Computed values

Within RPBE//rev-vdW-DF2, SiCl on Si-terminated tetragonal MoSi2(112) with 4.8 preadsorbed Si atoms/nm² (periodic surface cell of 1.24 square nanometres) (remark: the same calculation in rev-vdW-DF2 missed its lab check on clean surfaces) is found to have an energy of formation from SiH4(g), HCl(g) and H2(g) of -1.02 eV. SiH2N(C(CH3)(NCH3))(CH3) adsorbed on Cu(111) was studied in RPBE//rev-vdW-DF2 (remark: the same calculation in rev-vdW-DF2 missed its lab check), where its E_form using CH4, NH3, SiH4 and H2 gases as references equals 5.43 eV. Al(CH3CH(CH2)CH3)(CH2CHCH2) adspecies on the (110) surface of Al/Co-terminated CoAl was studied in rev-vdW-DF2 (remark: this method missed its lab check), where its formation energy with Al(s), CH4(g) and H2(g) as reference states equals 3.05 eV. Within optB88-vdW//rev-vdW-DF2, atomic Ni adsorbed on Al/Ni-terminated NiAl(110) precovered with 12.8 Al per nm² (periodic surface cell of 0.94 square nanometres) (remark: the same calculation in rev-vdW-DF2 missed its lab check on clean surfaces) is found to have a ΔE_form vs. Ni(s) of -1.05 eV and an E_ads − E_ads(clean surface), positive if weaker of -1.96 eV. the Ir(CH3C(O)CC(CH3)O)(C2H4)2 surface species on the (211) facet of Ir was studied in r2SCAN+rVV10//rev-vdW-DF2 (remark: the same calculation in rev-vdW-DF2 missed its lab check), where its formation energy (reference phases: Ir(s), CH4(g), H2O(g), H2(g)) equals 6.87 eV. Within r2SCAN+rVV10//rev-vdW-DF2, ring-C6 adsorbed on Ru(0001) (ring-C6: a ring of bare carbon atoms) (remark: the same calculation in rev-vdW-DF2 missed its lab check) is found to have a formation energy ΔEf with respect to gaseous CH4 and H2 of 10.53 eV. Within RPBE//rev-vdW-DF2, cyclo[CH2CH2CH2CH2CH](ads) on Al3Ti(110), Al-terminated (remark: the same calculation in rev-vdW-DF2 missed its lab check) is found to have a formation energy ΔEf with respect to gaseous CH4 and H2 of 5.12 eV. Within DD-PBE0, chlorine interstitial (Cl_i) in amorphous In-Ga oxide with In:Ga = 3:1 (site where it sits as a chloride ion in charge state -1, Cl bonded to two In atoms at 2.56 and 2.63 Å, EF at the CBM, relative to ½Cl2) (remark: a learned potential made the glass; not checked against measurements; one site in one model) is found to have a formation energy of the defect in the -1 charge state of -0.24 eV. oxygen interstitial (O_i) in amorphous In-Ga oxide with In:Ga = 1:2 (site that forms a peroxide in charge state 0, with O–Ga bond lengths of 1.88 and 2.12 Å for one O and 2.00 and 2.01 Å for the other, EF at the CBM, referenced to ½O2) was studied in DD-PBE0 (remark: a learned potential made the glass; not checked against measurements, and a related check on crystals missed; one site in one model), where its formation energy of the defect in the 0 charge state equals 1.07 eV. C2H5 adspecies on the Al termination of RuAl(100) was studied in RPBE//rev-vdW-DF2 (remark: the same calculation in rev-vdW-DF2 missed its lab check), where its formation energy ΔEf with respect to gaseous CH4 and H2 equals 1.27 eV. Within optB88-vdW//rev-vdW-DF2, CH3O adspecies on the Al termination of Al3Ta(110) (remark: the same calculation in rev-vdW-DF2 missed its lab check) is found to have an energy of formation from CH4(g), H2O(g) and H2(g) of -0.57 eV. MoF adspecies on the Si termination of Mo5Si3(110) was studied in optB88-vdW//rev-vdW-DF2 (remark: the same calculation in rev-vdW-DF2 missed its lab check), where its formation energy with Mo(s), HF(g) and H2(g) as reference states equals -0.47 eV. Within r2SCAN+rVV10//rev-vdW-DF2, RhCl adsorbed on Rh(211) precovered with 3.7 Cl per nm² (1.07 nm² cell) (remark: the same calculation in rev-vdW-DF2 missed its lab check on clean surfaces; the slab's lower magnetic state isn't used) is found to have a formation energy with Rh(s), HCl(g) and H2(g) as reference states of -1.00 eV and an E_ads − E_ads(clean surface), positive if weaker of 0.38 eV. Within DFT (r2SCAN), N on O's site in amorphous In-Ga-Zn oxide (In:Ga:Zn = 3:2:1) (at an O site originally bonded to Ga at 1.87 Å, Zn at 2.04 Å, Zn at 2.09 Å, In at 2.10 Å, Fermi level at the conduction band minimum, against ½N2 and ½O2) (remark: a learned potential made the glass; not checked against measurements, and a related check on crystals missed; one site in one model; includes a lasting rearrangement of the glass) is found to have a formation energy of the defect in the +1 charge state of 5.98 eV. fluorine incorporated in place of oxygen in an amorphous Ga-Zn-O network (Ga-to-Zn ratio of 1 to 2) (O site originally coordinated by two Ga (1.86, 1.87 Å) and one Zn (2.00 Å), Fermi level at the CBM, referenced to ½F2 and ½O2) was studied in HISS (remark: a learned potential made the glass; not checked against measurements; one site in one model), where its formation energy of the defect in the +1 charge state equals 0.23 eV. Within rev-vdW-DF2, cyclo[CH(SiCl)CHCHCHCH] adsorbed on Ru/Si-terminated CsCl-type RuSi(110) (remark: this method missed its lab check) is found to have an E_form using HCl, SiH4, CH4 and H2 gases as references of 3.07 eV.